Simulation summary

## Si: the Si(001) surface with 2 N, 1 O and 1 H added, and 1 Si removed, structure cac1d5
PBEsol results
energy referenced to the starting point: -1.07 eV